DFT results

formula & symmetry & method & remark & calculated energy band gap [eV] \\
\hline
Al2In3AsN2P2 & No. 8 & HISS+SOC & doubtful: so small a gap may close between the k-points & 0.06 \\
Cs2InAs & Amm2 & optB88-vdW & - & 0.23 \\
Ba2RhPd & R3m & HSE06 & - & 0.00 \\
SbAlO3 & No. 221 & evGW@r2SCAN & - & 1.68 \\